Within HSE, a carbon–germanium defect pair (C_O–Ge_Al) in α-Al₂O₃ (lowest-energy configuration for each charge state) (remark: not checked against measurements) is found to have an ε(+/0) − E_v of 2.74 eV, a rate of change with pressure of E_T − E_V for the (+1/0) level of 1 meV/GPa and a ∂(E_CBM − ε(+1/0))/∂P of 50 meV/GPa.
Within HSE, a scandium–silicon defect pair (Sc_Zr–Si_Zr) in monoclinic ZrO₂ (lowest-energy configuration for each charge state) (remark: not checked against measurements) is found to have an Ω_rel for q = -1 with E_F at the valence-band maximum of 1.1 Å3, a relaxation volume for q = -1, E_F at the CBM of 1.7 Å3, a linear strain dependence of the formation energy under in-plane biaxial tension on (001), defect charge -1, Fermi level pinned at the valence band edge of 103 meV/% and a first derivative of the defect formation energy with respect to tensile strain, [100] uniaxial stress, q = -1, Fermi level pinned at the top of the valence band of -3 meV/%.
an overlayer of CO on Al-terminated NiAl(100) (lateral cell area: 1.0 nm²) was studied in r²SCAN+rVV10//rev-vdW-DF2 (remark: not checked against measurements), where its average chemisorption or physisorption energy per adsorbate at 1.0 per nm², negative if bound equals -2.04 eV, its average chemisorption or physisorption energy per adsorbate at 3.0 per nm², negative if bound equals -1.92 eV, its average chemisorption or physisorption energy per adsorbate at 4.0 per nm², negative if bound equals -1.90 eV, its average chemisorption or physisorption energy per adsorbate at 5.0 per nm², negative if bound equals -1.72 eV, its average chemisorption or physisorption energy per adsorbate at 10.0 per nm², negative if bound equals -1.09 eV and its average chemisorption or physisorption energy per adsorbate at 12.1 per nm², negative if bound equals -1.04 eV.
One Xe atom in amorphous SiO2 of ordinary density, built by bond switching (at one cell's bottleneck, in a ring of 7 Si and 7 O atoms, centred 2.19 Å from the nearest atom of the undisturbed glass, closest contact Xe to O 2.77 Å) was studied in r²SCAN+rVV10 (remark: the glass is a bond-switching model), where its jump length across the barrier equals 5.6 angstrom, its max. net displacement of a matrix atom in the diffusion jump equals 0.3 angstrom, its single-hop migration barrier from the shallower site (coarser settings) equals 2.91 eV and its E_m of that single hop from its lower-energy site (coarser settings) equals 3.59 eV.
The recoil ejection of HfF from the surface of hydroxylated monoclinic HfO₂(1̄11) (2.3 terminal and 2.3 bridging OH per nm²) with OH replaced by F at 3.1 per nm² (HfF kicked as a unit along the outward surface normal, shared ligands included, bound by 6 Hf-O and 1 F-Hf bonds, Hf 2.66 Å below the topmost atom, 1.31 nm² supercell, T = 0 K) was studied in r²SCAN, where its average net atomic charge (Bader) per O atom bonded to it before the recoil is applied equals -1.33 e.
Within PBE0-D3(BJ)/SMD//B3LYP-D4 with no outer waters, the aqueous conversion of [Cu(C6H15NO3)(H2O)]²⁺ (trigonal bipyramidal, doublet, ligand bound by 3 alcohol OH and 1 amine N, protonated at coordinated alcohol O ×3) to [Cu(C6H15NO3)(H2O)3]²⁺ (octahedral, doublet, ligand bound by 2 alcohol OH and 1 amine N, protonated at alcohol O and coordinated alcohol O ×2) (balanced by liquid water; ligand, in any protonation state: triethanolamine) (remark: not checked against measurements; a structure keeps a stray imaginary mode) is found to have a change in standard Gibbs free energy at 25 °C of 20.2 kJ mol⁻¹.
Within LAK on r²SCAN geometries, an O atom (bonded to 4 Ga; to 3 Ga without the defect; 2.89 Å from the defect) at an O vacancy holding one H (charge -1; as H on metal; the missing O was bonded to 1 In and 2 Ga; nearest metals Ga at 1.7 Å, In at 1.9 Å, Ga at 2.1 Å, Ga at 3.1 Å and Ga at 3.6 Å) in amorphous indium gallium oxide with an atomic In:Ga ratio of 1:5 (remark: such values missed their lab check; a learned potential made the glass; metals trap two of the electrons, and in HSE06 such forms are almost never as stable as charge +1) is found to have an electric quadrupole coupling constant C_Q of the O-17 nucleus of -2.65 MHz.
Within ωB97X-D3(BJ), the gas-phase silylation Pt(MeCp)(CH3)3 + SiH4 → Pt(SiH3)(CH3)3 + MeCpH (MeCpH: 1-methylcyclopentadiene) (remark: a species has a lower, rearranged form) is found to have a 298 K reaction entropy at 1 bar of 56.6 J/(mol K).